Calculated properties

Q: What does RPBE ΔSCF on r2SCAN+rVV10 geometries give for a C atom (bonded to N and 2 C; 3.3 Å above the adsorbate-free surface's top heavy atom) of intact adsorbed benzotriazole on bare TiN(100) (coverage 0.86 per nm²) (remark: its lab check passed, but had no case like this)?
A: The C 1s core-electron binding energy (CEBE) from E_F on a scale anchored to one measured line is 285.94 eV.

Q: What does r2SCAN ΔSCF on r2SCAN+rVV10 geometries give for a C atom (bonded to 3 C and Ru; one of 2 alike) of intact adsorbed Ru(EtCp)2 on Ru(0001), with a quarter layer of O in hcp hollows (2×2) (coverage 0.99 per nm²) (remark: its lab check passed, but had no case like this; the hole is probably overscreened in this small cell)?
A: The C 1s core-electron binding energy (CEBE) from E_F on a scale anchored to one measured line is 284.75 eV.

Q: What does PBEsol ΔSCF on r2SCAN+rVV10 geometries give for a C atom (in C4O4W; bonded to O and W, and to Ir of the surface) of reacted W(CO)6 (split into C4O4W (on Ir and O) and 2 × CO (on Ir)) on (2×2)-O_fcc/Ir(111) at θ_O = 0.25 (θ = 0.98 nm⁻²) (remark: its lab check passed, but had no case like this; other products may be lower)?
A: The C 1s core-electron binding energy (CEBE) from E_F on a scale anchored to one measured line is 285.52 eV.

Q: What does HSE06 ΔSCF on r2SCAN+rVV10 geometries give for a C atom (bonded to H, O and 2 C) of intact adsorbed iPrOH on hydroxyl-covered monoclinic HfO₂(1̄11) with OH densities of 2.3 nm⁻² (terminal) and 2.3 nm⁻² (bridging) (θ = 0.76 nm⁻²) (remark: its lab check passed, but had no case like this)?
A: The C 1s BE (vs. E_vac of the adsorbate-free surface, one-point calibration to experiment) is 291.75 eV.

Q: What does r2SCAN ΔSCF on r2SCAN+rVV10 geometries give for a C atom (in C4H13N2Zr; bonded to 3 H and N; C-N 1.45 Å; one of 3 alike) of the adsorbed product of the step O-Zr(NMe2)3* → O-ZrH(NMe2)2* + MeN=CH2 (earlier: Zr(NMe2)4 binds at O-H and loses NMe2 as HNMe2) on SiO₂(101) (α-cristobalite, single SiOH: 4.9 nm⁻²) (θ = 0.61 nm⁻²) (remark: its lab check passed, but had no case like this; the product may have lower forms)?
A: The C 1s BE (vs. E_vac of the adsorbate-free surface, one-point calibration to experiment) is 290.88 eV.

Q: What does HSE06 ΔSCF on r2SCAN+rVV10 geometries give for a C atom (in C6H19HfN4; bonded to 2 H, N and C; one of 2 alike) of the adsorbed product of the step N-Hf(NEtMe)3* + N2H4 → N-Hf(NEtMe)2(NHNH2)* + HNEtMe (earlier: Hf(NEtMe)4 binds at N-H and loses NEtMe as HNEtMe) on β-Si3N4(0001) with 6.0 NH2 and 6.0 NH per nm² (coverage 0.67 per nm²) (remark: its lab check passed, but had no case like this; the product may have lower forms)?
A: The C 1s BE (vs. E_vac of the adsorbate-free surface, one-point calibration to experiment) is 289.38 eV.

Q: What does r2SCAN ΔSCF on r2SCAN+rVV10 geometries give for a C atom (bonded to 3 H and N; one of 2 alike) of intact adsorbed SiMe3(NMe2) on Si(100)-p(2×2) (clean, buckled dimers) (θ = 0.85 nm⁻²) (remark: its lab check passed, but had no case like this)?
A: The C 1s BE (vs. E_vac of the adsorbate-free surface, one-point calibration to experiment) is 291.13 eV.

Task: estimate the RPBE ΔSCF on r2SCAN+rVV10 geometries result for a C atom (bonded to 3 H and Si, and to W of the surface) of intact adsorbed SiMe3(NHSiMe3) on clean W(110) (θ = 0.88 nm⁻²) (remark: its lab check passed, but had no case like this; at best metastable, as a reacted form is lower).
Answer: C 1s core-electron binding energy (CEBE) from E_F on a scale anchored to one measured line 283.98 eV

Q: What does PBEsol ΔSCF on r2SCAN+rVV10 geometries give for a C atom (bonded to 2 H, C and In; one of 2 alike) of intact adsorbed InEt3 on pristine am-InGaZnO₄ surface (θ = 0.86 nm⁻²) (remark: its lab check passed, but had no case like this; one small patch, and a learned potential made the glass; at best metastable, as a reacted form is lower)?
A: The C 1s BE (vs. E_vac of the adsorbate-free surface, one-point calibration to experiment) is 289.26 eV.

Task: estimate the r2SCAN ΔSCF on r2SCAN+rVV10 geometries result for a C atom (bonded to H, N and C) of intact adsorbed pyridine on clean Mo(110) (θ = 0.89 nm⁻²) (remark: its lab check passed, but had no case like this).
Answer: C 1s core-electron binding energy (CEBE) from E_F on a scale anchored to one measured line 285.14 eV

Task: estimate the r2SCAN ΔSCF on r2SCAN+rVV10 geometries result for a C atom (in CH3; bonded to 3 H, and to Al of the surface) of reacted InMe3 (split into C2H6In (on Al) and CH3 (on Al)) on clean Al(111) (θ = 0.91 nm⁻²) (remark: its lab check passed, but had no case like this; other products may be lower).
Answer: C 1s core-electron binding energy (CEBE) from E_F on a scale anchored to one measured line 283.12 eV

Q: What does r2SCAN ΔSCF on r2SCAN+rVV10 geometries give for a C atom (bonded to H and 2 C; C-C 1.39 to 1.40 Å; one of 2 alike) of gaseous trimethoxy(phenyl)silane (SiPh(OMe)3) (gas phase, single molecule)?
A: The C 1s CEBE (vs. vacuum, calibrated to one measured line) is 290.06 eV, the XPS chemical shift of C 1s vs. C bonded to 4 H in CH₄(g) is -0.78 eV, the C 1s BE shift, initial-state part (reference: C bonded to 4 H in gas-phase CH₄) is 0.78 eV and the final-state contribution to the C 1s core-level shift relative to C bonded to 4 H in gas-phase CH₄ is -1.56 eV.

Q: What does HSE06 ΔSCF on r2SCAN+rVV10 geometries give for a C atom (bonded to 2 H and 2 C) of gaseous 1-methylcyclopentadiene (MeCpH) (gas phase, single molecule)?
A: The C 1s CEBE (vs. vacuum, calibrated to one measured line) is 290.76 eV and the XPS chemical shift of C 1s vs. C bonded to 4 H in CH₄(g) is -0.08 eV.

Task: estimate the r2SCAN ΔSCF on r2SCAN+rVV10 geometries result for a C atom (bonded to 2 H and 2 C; one of 3 alike) of gaseous tris(ethylcyclopentadienyl)yttrium (Y(EtCp)3) (gas phase, single molecule) (remark: its lab check passed, but lacked some of these elements).
Answer: C 1s CEBE (vs. vacuum, calibrated to one measured line) 290.50 eV, XPS chemical shift of C 1s vs. C bonded to 4 H in CH₄(g) -0.34 eV, C 1s BE shift, initial-state part (reference: C bonded to 4 H in gas-phase CH₄) 0.77 eV and final-state contribution to the C 1s core-level shift relative to C bonded to 4 H in gas-phase CH₄ -1.11 eV

Q: What does HSE06 ΔSCF on r2SCAN+rVV10 geometries give for a C atom (in C2H5Zn; bonded to 3 H and C) of the adsorbed product of the step O-H* + ZnEt2 → O-ZnEt* + C2H6 on hydroxylated α-Al₂O₃(0001) surface with 15.3 bridging OH groups per nm² (θ = 0.73 nm⁻²) (remark: its lab check passed, but had no case like this; the product may have lower forms)?
A: The C 1s BE (vs. E_vac of the adsorbate-free surface, one-point calibration to experiment) is 288.99 eV.